{"formula": "tetragonal CuTi", "sg": "P4/nmm", "case": "neutral point defect Ti_Cu, Cu-rich chemical potentials, 32 atoms per supercell, biaxial ε∥ = -1.5% in (001)", "xc": "PET-MAD-S 1.6 (machine-learned potential)", "E_form [eV]": 1.48}
{"formula": "cubic HgV₆Ge", "sg": "Pm-3", "case": "neutral point defect Hg_Ge, 32-atom simulation cell, with respect to the elemental phases", "xc": "DFT (PBEsol)", "E_form [eV]": 1.65}
{"formula": "PdAu", "sg": "R-3m", "case": "neutral Pd-on-Au antisite, 32-atom cell, Au-rich", "xc": "DFT (PBEsol)", "E_form [eV]": 0.29}
{"formula": "orthorhombic TiZrHfN₃", "sg": "Imm2", "case": "neutral point defect V_N (site 1 of 3), 30-atom simulation cell, with respect to the elemental phases", "xc": "DFT (PBE)", "E_form [eV]": 3.00}
{"formula": "tetragonal VNb₂CN₂", "sg": "I4/mmm", "case": "neutral point defect Vac_N, 30-atom simulation cell, with respect to the elemental phases", "xc": "PET-OMat-S (machine-learned potential)", "E_form [eV]": 1.61}
{"formula": "BiSrTe₂F", "case": "neutral point defect Bi_Sr in a sheet, 20-atom simulation cell, with respect to the elemental phases", "xc": "DFT (PBEsol)", "remark": "doubtful: the k-mesh, or the interpolation on it, may be too coarse", "E_form [eV]": 4.92}
{"formula": "monoclinic CdMg₅O₆", "sg": "C2/m", "case": "neutral point defect Cd_Mg (site 2 of 3), 36-atom simulation cell, with respect to the elemental phases", "xc": "DFT (PBE)", "E_form [eV]": 3.91}
{"formula": "monoclinic sodium hydrogen sulfide (NaHS)", "sg": "P2₁/m", "case": "neutral point defect Hᵢ, 36-atom simulation cell, with respect to the elemental phases", "xc": "WC", "remark": "doubtful: it includes the strain energy of another functional's geometry", "E_form [eV]": 1.70}
{"formula": "monoclinic MoW₃S₄Te₄", "sg": "Pm", "case": "neutral point defect V_S (site 1 of 4), 24-atom simulation cell, with respect to the elemental phases", "xc": "DFT (PBEsol)", "remark": "doubtful: it includes the strain energy of another functional's geometry", "E_form [eV]": 2.57}
{"formula": "trigonal ordered Mg₀.₂₅Zn₀.₇₅O", "sg": "P3m1", "case": "neutral point defect V_O (site 2 of 4), 32-atom simulation cell, with respect to the elemental phases", "xc": "MACE-MPA-0 (machine-learned potential)", "E_form [eV]": 5.93}
{"formula": "Li2LaAl", "sg": "Fm-3m", "case": "neutral Li vacancy, 32-atom cell, from the pure elements", "xc": "PET-OMAD-S (machine-learned potential)", "E_form [eV]": -0.09}
{"formula": "cubic GaMo₆Sb", "sg": "Pm-3", "case": "neutral point defect V_Sb, 32-atom simulation cell, with respect to the elemental phases", "xc": "PW91", "remark": "doubtful: it includes the strain energy of another functional's geometry", "E_form [eV]": 1.70}
{"formula": "Ge2SnSiO8", "sg": "Immm", "case": "neutral O vacancy (next to 2 Ge and 1 Sn), 36-atom cell, from the pure elements", "xc": "r2SCAN meta-GGA", "remark": "doubtful: it includes the strain energy of another functional's geometry", "E_form [eV]": 4.36}
{"formula": "cubic Ni₂Sc", "sg": "Fd-3m", "case": "neutral point defect V_Ni, 24-atom cell, Ni-rich growth conditions", "xc": "DFT (PBEsol)", "E_form [eV]": 2.30}
{"formula": "trigonal CSi₂", "sg": "P3m1", "case": "neutral point defect V_C (site 1 of 2), 24-atom cell, C-rich growth conditions", "xc": "r2SCAN meta-GGA", "remark": "doubtful: it includes the strain energy of another functional's geometry", "E_form [eV]": 1.34}
{"formula": "tetragonal Y₂PCl₃", "sg": "P4/mmm", "case": "neutral point defect V_Cl (4-fold site), 24-atom simulation cell, with respect to the elemental phases", "xc": "DFT (PBEsol)", "E_form [eV]": 4.82}
{"formula": "tetragonal Ge₅C", "sg": "I-4m2", "case": "neutral point defect V_Ge (site 1 of 3), 30-atom cell, Ge-rich growth conditions", "xc": "DFT (PBE)", "remark": "doubtful: it includes the strain energy of another functional's geometry", "E_form [eV]": -0.55}
{"formula": "cubic Ir₃V", "sg": "Pm-3m", "case": "neutral point defect Ir_V, 32-atom cell, V-rich growth conditions", "xc": "r2SCAN+rVV10", "E_form [eV]": 3.29}
{"formula": "monoclinic ordered TiSi₀.₇₅Ge₀.₂₅", "sg": "P2/m", "case": "neutral point defect Ge_Si (site 3 of 3), 32-atom simulation cell, with respect to the elemental phases", "xc": "AM05", "remark": "doubtful: it includes the strain energy of another functional's geometry", "E_form [eV]": 0.28}
{"formula": "monoclinic Sn₃TiS₄Se₄", "sg": "C2/m", "case": "neutral point defect Se_Sn (next to 2 S and 4 Se), 24-atom simulation cell, with respect to the elemental phases", "xc": "DFT (PBEsol)", "E_form [eV]": 1.39}
{"formula": "YCuZnP2", "sg": "P3m1", "case": "neutral Cu vacancy, 30-atom cell, from the pure elements", "xc": "DFT-LDA", "remark": "doubtful: it includes the strain energy of another functional's geometry", "E_form [eV]": 0.97}
{"formula": "CuPt-ordered InGaAs2", "sg": "R3m", "case": "neutral As vacancy (next to 1 Ga and 3 In), 28-atom cell, from the pure elements", "xc": "MS2", "remark": "doubtful: it includes the strain energy of another functional's geometry", "E_form [eV]": 2.30}
{"formula": "thallium indium disulfide-II", "case": "neutral point defect V_In, 28-atom simulation cell, with respect to the elemental phases", "xc": "DFT (PBEsol)", "E_form [eV]": 4.18}
{"formula": "LTO lanthanum cuprate", "case": "neutral point defect V_La, 28-atom simulation cell, with respect to the elemental phases", "xc": "AM05", "remark": "doubtful: it includes the strain energy of another functional's geometry", "E_form [eV]": 9.16}
{"formula": "rhombohedral Nb₃HfC₄", "sg": "R-3m", "case": "neutral point defect V_Nb (site 1 of 2), 32-atom simulation cell, with respect to the elemental phases", "xc": "r2SCAN meta-GGA", "remark": "doubtful: it includes the strain energy of another functional's geometry", "E_form [eV]": 5.71}
{"formula": "hexagonal ZnCu₃", "sg": "P-6m2", "case": "neutral point defect V_Cu (next to 9 Cu and 3 Zn), 36-atom cell, Zn-rich growth conditions", "xc": "PET-OMAD-S (machine-learned potential)", "E_form [eV]": 1.09}
{"formula": "triclinic Ga₅InAs₂Sb₄", "sg": "P1", "case": "neutral point defect Sbᵢ, 24-atom simulation cell, with respect to the elemental phases", "xc": "DFT-LDA", "remark": "doubtful: it includes the strain energy of another functional's geometry", "E_form [eV]": 2.12}
{"formula": "rhombohedral ordered PbS₀.₅Se₀.₅", "sg": "R-3m", "case": "neutral point defect V_Pb, 28-atom simulation cell, with respect to the elemental phases", "xc": "WC", "remark": "doubtful: it includes the strain energy of another functional's geometry", "E_form [eV]": 1.77}
{"formula": "tetragonal LiNaAsPN₄", "sg": "I-4", "case": "neutral point defect V_Li, 32-atom simulation cell, with respect to the elemental phases", "xc": "DFT (PBE)", "remark": "doubtful: it includes the strain energy of another functional's geometry", "E_form [eV]": 4.17}
{"formula": "monoclinic ordered MgS₀.₅Se₀.₅", "sg": "Cm", "case": "neutral point defect Se_S (site 1 of 3), 36-atom simulation cell, with respect to the elemental phases", "xc": "MS2", "remark": "doubtful: it includes the strain energy of another functional's geometry", "E_form [eV]": 0.42}
{"formula": "HfTa2C3", "sg": "P-3m1", "case": "neutral Ta vacancy, 24-atom cell, from the pure elements", "xc": "MACE-MPA-0 (machine-learned potential)", "E_form [eV]": 5.27}
{"formula": "CdO", "sg": "F-43m", "case": "neutral H interstitial, 32-atom cell, O-rich", "xc": "MACE-MPA-0 (machine-learned potential)", "E_form [eV]": -0.51}